{"formula": "hexagonal molybdenum phosphide", "case": "+1.2% biaxial strain in the (0001) plane", "xc": "r²SCAN", "density of electronic states g(E) within roughly 0.2 eV on either side of the Fermi level [states/eV per atom]": 0.404, "average Fermi velocity [10⁵ m/s]": 6.022, "E(ε) − E(0) [meV per atom]": 4.940, "mean in-plane stress σ_∥ (positive = tensile) [GPa]": 4.661}
{"formula": "ordered PtGe0.5Si0.5", "sg": "Pmc2_1", "case": "+3% biaxial strain in the (001) plane", "xc": "SCAN", "density of electronic states g(E) within roughly 0.2 eV on either side of the Fermi level [states/eV per atom]": 0.277}
{"formula": "TiWO5", "sg": "Amm2", "case": "+4.5% uniaxial strain along [001]", "xc": "r²SCAN", "remark": "doubtful", "density of electronic states g(E) within roughly 0.2 eV on either side of the Fermi level [states/eV per atom]": 0.051}
{"formula": "ZrWS2", "sg": "Pmm2", "xc": "PW91", "density of electronic states g(E) within roughly 0.2 eV on either side of the Fermi level [states/eV per atom]": 0.546, "average Fermi velocity [10⁵ m/s]": 4.617}